DFT results

We ran DFT-LDA on CrWTaC [P-3m1, No. 164] (uniaxially strained by -2.4% along [0001]) and found that its a-axis length is 2.993 Å, its c is 12.80 Å, its ρ is 14.34 g/cm³, its mean nearest-neighbor separation is 2.244 Å, its distance from chromium to the closest atom in its first coordination shell is 2.564 Å and its first-shell Cr bond distance (max.) is 2.993 Å.
We ran GGA-PBE on InNi4Mn2Sb [R-3m, No. 166] ((0001)-plane biaxial strain: +0.5%) and found that its a-axis length is 4.310 Å, its c is 20.93 Å, its ρ is 8.599 g/cm³, its mean nearest-neighbor separation is 2.598 Å, its distance from manganese to the closest atom in its first coordination shell is 2.601 Å and its first-shell Mn bond distance (max.) is 3.076 Å.
When SrSbO3 [Pm-3m, No. 221] is calculated with GGA-PBE, the a-axis length is 4.226 Å, the ρ is 5.664 g/cm³ and the mean nearest-neighbor separation is 2.288 Å.
We ran DFT-LDA on NbZrN2 [P3m1, No. 156] and found that its a-axis length is 3.283 Å, its c is 5.857 Å, its ρ is 6.443 g/cm³, its mean nearest-neighbor separation is 2.024 Å, its distance from nitrogen to the closest atom in its first coordination shell is 1.978 Å and its first-shell N bond distance (max.) is 2.118 Å.
When K3MoF6 [Fm-3m] (at 5 GPa) is calculated with GGA-PBEsol, the a-axis length is 8.681 Å, the ρ is 3.322 g/cm³, the mean nearest-neighbor separation is 2.252 Å, the distance from fluorine to the closest atom in its first coordination shell is 2.006 Å, the first-shell F bond distance (max.) is 2.006 Å and the relative volume variation is -9.483 %. As measured, K3MoF6 ((NH4)3FeF6 type, Fm-3m) at ambient pressure has a = 8.784 Å (single crystal, X-ray diffraction) and a density of 3.23 g/cm³.
When HgBe3S4 [Pm] (at 4.5 GPa) is calculated with GGA-PBEsol, the a-axis length is 5.877 Å, the b lattice parameter is 3.463 Å, the c is 6.218 Å, the ρ is 4.670 g/cm³ and the mean nearest-neighbor separation is 2.110 Å.
We ran GGA-PBE on PtNiTe2 [P-3m1] (+0.75% uniaxial strain along [1-100]) and found that its a-axis length is 4.181 Å, its c is 5.414 Å, its ρ is 10.38 g/cm³, its mean nearest-neighbor separation is 2.707 Å, its distance from tellurium to the closest atom in its first coordination shell is 2.707 Å and its first-shell Te bond distance (max.) is 2.809 Å.
We ran GGA-PBEsol on BiMn2CuSe4 [Cm, No. 8] and found that its a-axis length is 13.98 Å, its b lattice parameter is 4.116 Å, its c is 6.658 Å, its ρ is 6.067 g/cm³, its mean nearest-neighbor separation is 2.454 Å and its lattice angle β of the conventional cell is 93.85 degrees.
When Os4Al13 [C2/m, No. 12] is calculated with GGA-PBEsol, the a-axis length is 17.60 Å, the b lattice parameter is 4.215 Å, the c is 7.762 Å, the ρ is 7.124 g/cm³, the mean nearest-neighbor separation is 2.545 Å and the lattice angle β of the conventional cell is 115.8 degrees.
When BiNaCs2I6 [Fm-3m, No. 225] ((111)-plane biaxial strain: +0.75%) is calculated with r²SCAN, the a-axis length is 12.39 Å, the ρ is 4.394 g/cm³, the mean nearest-neighbor separation is 3.330 Å, the distance from bismuth to the closest atom in its first coordination shell is 3.068 Å, the first-shell Bi bond distance (max.) is 3.068 Å and the out-of-plane strain ε⊥ for the (111) orientation is -0.687 %.
When CrTiNbN3 [P3m1] (-1% biaxial strain in the (11-20) plane) is calculated with GGA-PBEsol, the a-axis length is 2.989 Å, the c is 7.152 Å, the ρ is 6.989 g/cm³, the mean nearest-neighbor separation is 2.066 Å, the distance from nitrogen to the closest atom in its first coordination shell is 2.031 Å and the first-shell N bond distance (max.) is 2.181 Å.
We ran GGA-PBEsol on AuPSSe [R3m] (at 3 GPa) and found that its a-axis length is 3.503 Å and its ρ is 7.090 g/cm³.
When ZrNb3CN3 [Pm, No. 6] ((001)-plane biaxial strain: -1.2%) is calculated with GGA-PBEsol, the a-axis length is 5.194 Å, the b lattice parameter is 2.993 Å, the c is 5.496 Å, the ρ is 8.239 g/cm³, the mean nearest-neighbor separation is 2.185 Å and the distance from zirconium to the closest atom in its first coordination shell is 2.238 Å.
We ran r²SCAN on wurtzite cadmium telluride (wurtzite input cell) and found that its a-axis length is 4.632 Å, its c is 7.597 Å, its ρ is 5.647 g/cm³, its mean nearest-neighbor separation is 2.839 Å and its minimum distance from Cd to any other atom is 2.839 Å. Experimentally, it has a = 4.57, c = 7.47 Å (hexagonal) and a density of 5.9 g/cm³ (wurtzite, 300 K).
We ran GGA-PBE on W2CsN6 [Fd-3m, No. 227] (P = 7.5 GPa) and found that its a-axis length is 10.45 Å, its ρ is 6.802 g/cm³ and its mean nearest-neighbor separation is 2.103 Å.
When SrCaO4 [I422, No. 97] (uniaxially strained by +1.5% along [001]) is calculated with GGA-PBEsol, the a-axis length is 4.841 Å, the c is 6.401 Å, the ρ is 4.243 g/cm³, the mean nearest-neighbor separation is 1.837 Å, the distance from oxygen to the closest atom in its first coordination shell is 1.488 Å and the first-shell O bond distance (max.) is 1.488 Å.
When BiAg2GdEr [P4_2/mnm, No. 136] is calculated with PBE+U, the a-axis length is 7.802 Å and the c is 8.316 Å.
When GeO2 [C2/c] is calculated with GGA-PBE, the a-axis length is 9.225 Å, the b lattice parameter is 5.074 Å, the c is 9.288 Å, the ρ is 3.481 g/cm³, the mean nearest-neighbor separation is 1.753 Å and the lattice angle β of the conventional cell is 113.3 degrees. As measured, GeO2 (phase not stated) has a density of 4.228 g/cm³ (298 K).
We ran GGA-PBE on NbMo2TiO8 [Cmmm, No. 65] (P = 4 GPa) and found that its a-axis length is 6.866 Å, its b lattice parameter is 6.723 Å, its c is 5.784 Å, its ρ is 5.730 g/cm³, its mean nearest-neighbor separation is 1.982 Å and its ⟨d⟩ from the Mo site to its 6 NNs is 2.032 Å.
When SnMgO2 [Imma, No. 74] is calculated with PBE+D3(BJ), the a-axis length is 5.531 Å, the b lattice parameter is 5.578 Å, the c is 8.482 Å, the ρ is 4.442 g/cm³, the mean nearest-neighbor separation is 2.057 Å and the distance from magnesium to the closest atom in its first coordination shell is 2.002 Å.
We ran GGA-PBE on titanium dioxide [P3_121, No. 152] (P = 5 GPa) and found that its a-axis length is 5.106 Å, its c is 5.763 Å, its ρ is 3.058 g/cm³, its mean nearest-neighbor separation is 1.814 Å and its ⟨d⟩ from the Ti site to its 4 NNs is 1.818 Å. In experiments on TiO2 (phase not stated) at ambient pressure, the density is 4.28 g/cm³ (300 K).
When WHfO5 [Pm, No. 6] ((010)-plane biaxial strain: -2%) is calculated with GGA-PBEsol, the a-axis length is 3.802 Å, the b lattice parameter is 3.802 Å, the c is 6.414 Å, the ρ is 8.015 g/cm³, the mean nearest-neighbor separation is 1.889 Å and the distance from tungsten to the closest atom in its first coordination shell is 1.778 Å.
When Bi3Sb [Pm] (+0.75% uniaxial strain along [001]) is calculated with GGA-PBEsol, the a-axis length is 4.637 Å, the b lattice parameter is 4.467 Å, the c is 6.510 Å, the ρ is 9.236 g/cm³, the mean nearest-neighbor separation is 3.011 Å and the distance from antimony to the closest atom in its first coordination shell is 2.988 Å.
When Al8Cu3Ru [C222, No. 21] ((010)-plane biaxial strain: +2%) is calculated with DFT-LDA, the a-axis length is 4.973 Å, the b lattice parameter is 8.215 Å, the c is 8.649 Å, the ρ is 4.771 g/cm³, the mean nearest-neighbor separation is 2.518 Å and the distance from ruthenium to the closest atom in its first coordination shell is 2.486 Å.